Computed values

formula, symmetry, system, method, remark, result
monoclinic zirconium dioxide, P2_1/c, "Sr on the Zr site, net magnetization 1 μB (q = +1), 0 μB (q = 0)", DFT-r2SCAN, "the same atoms are lower as another defect; such barriers missed their lab check, and real ones can be far lower", "classical electron trapping barrier from configuration-coordinate potential energy curves, defect charge +1 before capture 2.35 eV"
shorted MIM capacitor with a wurtzite ZnO(0001) dielectric and W(110) electrodes, -, "8 cation planes, bcc W electrodes strained to the film, single domain", RPBE on r2SCAN+rVV10 geometries, "not checked against measurements; an interface reacted; sensitive to the k-mesh; a band edge is near the Fermi level in r2SCAN+rVV10, so carriers may spill into the film", normal component of the electric field within the film (negative if directed against the polarisation) 0.9 MV/cm
the reaction Hf(cyclo[CCHCHCHCH])(N(CH3)2)3* → Hf(N(CH3)2)3* + cyclo[CCHCHCHCH]* on Si-terminated HfSi(210) (axes b < c < a), -, -, harmonic transition-state theory on r2SCAN+rVV10//rev-vdW-DF2, "the same calculation in rev-vdW-DF2 missed its lab check on barriers; an adsorbate's ring lies on the surface, and has nearly left its metal", log10 kf(200 °C) in s⁻¹ 1.6; log10 kf(300 °C) in s⁻¹ 3.4; log10 kf(400 °C) in s⁻¹ 4.6
amorphous InGaZnO_x (In/Ga/Zn molar ratio 1/4/1), -, "O atom (bonded to 2 In and 1 Ga; 3.85 Å from the defect) at interstitial H (charge +1; as a hydroxyl; nearest metals Ga at 2.4 Å, Zn at 2.5 Å, Ga at 3.1 Å, Ga at 3.2 Å and Ga at 3.3 Å)", DFT-r2SCAN, such values missed their lab check; a learned potential made the glass; includes a lasting rearrangement of the glass, ¹⁷O quadrupole coupling C_Q (eQV_zz/h) 5.14 MHz; electric field gradient asymmetry parameter 0.54
a shorted capacitor of polar (Pca21) Hf0.5Zr0.5O2 (001) between Mo(110) electrodes, -, "8 cation planes thick, ordered alloy, bcc Mo strained to fit the film, abrupt single-domain model, polarization counted from cubic fluorite, with Ti in place of all the outermost cations at its top interface, polarized away from the top interface", PBEsol on r2SCAN+rVV10 geometries, not checked against measurements, normal component of the electric field within the film (negative if directed against the polarisation) 2.2 MV/cm
GaN (gallium(III) nitride), -, "Pd on the Ga site, 1×10^20 uncharged defects per cm³, each with 3 unpaired electrons, mean over directions", r2SCAN + T-matrix and Boltzmann transport, this method missed its lab check; leaves out scattering by the defect's spin or reorientation, phononic thermal conductivity kph at 200 K 180 W m⁻¹ K⁻¹; phononic thermal conductivity kph at 400 K 96.0 W m⁻¹ K⁻¹; phononic thermal conductivity kph at 600 K 68.5 W m⁻¹ K⁻¹
rutile stannic oxide, -, "Cd on the Sn site, charge +1, spin 3/2, about C1 symmetry, nucleus: Sn with 6 O at 2.06 to 2.07 Å, 3.92 Å from the atom with the most spin, mean of 2 alike", DFT-HSE06, the isotropic part lacks core polarization, Fermi contact term of the ¹¹⁹Sn hyperfine interaction 46.8 MHz; anisotropic ¹¹⁹Sn hyperfine coupling constant b (A∥ = a + 2b) -0.88 MHz
7.9 F per nm² adsorbed on Ir(111) bearing a (2×2) quarter-monolayer of O in fcc hollows, -, "removal of one surface atom as IrF(g), cell area 1.02 nm²", r2SCAN+rVV10, "not checked against measurements; a rebuilt layer, which a real surface needn't reach; an upper bound", "minimum removal energy over the sites sampled, any ligands coming from the surface 7.39 eV"
perovskite SrHfO3 with 6 Sn for Hf in 8 formula units, -, "one quasi-random cell, stress-free, space group P-1", r2SCAN+rVV10, not checked against measurements, mean strontium–ligand distance 2.683 Å; shortest nearest-neighbour bond length at Sr sites 2.509 Å; Sr-site ECoN 8.4; max. Sr displacement from ideal site 0.16 Å; mean tin–ligand distance 2.058 Å; shortest nearest-neighbour bond length at Sn sites 2.044 Å
amorphous In-Ga mixed oxide with a molar In-to-Ga ratio of 2:1, -, "O atom (bonded to 2 In and 1 Ga; 3.23 Å from the defect) at interstitial H (charge +1; as a hydroxyl; nearest metals In at 2.5 Å, In at 2.5 Å, In at 2.8 Å, In at 3.0 Å and In at 3.1 Å)", DFT-r2SCAN, such values missed their lab check; a learned potential made the glass, ¹⁷O quadrupole coupling C_Q (eQV_zz/h) 3.76 MHz; electric field gradient asymmetry parameter 0.66
amorphous InGaZnO_x (In/Ga/Zn molar ratio 1/1/2), -, "O atom (bonded to 2 Ga and 1 Zn; 2.59 Å from the defect) at interstitial H (charge -1; as a hydroxyl; nearest metals Zn at 2.5 Å, Ga at 2.5 Å, Zn at 2.6 Å, Ga at 2.7 Å and Zn at 2.8 Å)", DFT-r2SCAN, "such values missed their lab check; a learned potential made the glass; metals trap two of the electrons, and in HSE06 such forms are almost never as stable as charge +1; includes a lasting rearrangement of the glass", ¹⁷O quadrupole coupling C_Q (eQV_zz/h) 5.16 MHz; electric field gradient asymmetry parameter 0.61
amorphous In-Zn mixed oxide with a molar In-to-Zn ratio of 1:3, -, "O atom (bonded to 4 Zn; 2.41 Å from the defect) at interstitial H (charge +1; as a hydroxyl; nearest metals Zn at 2.4 Å, Zn at 2.4 Å, Zn at 2.6 Å, Zn at 2.6 Å and In at 2.6 Å)", HSE06 on r2SCAN geometries, such values missed their lab check; a learned potential made the glass, ¹⁷O quadrupole coupling C_Q (eQV_zz/h) -1.92 MHz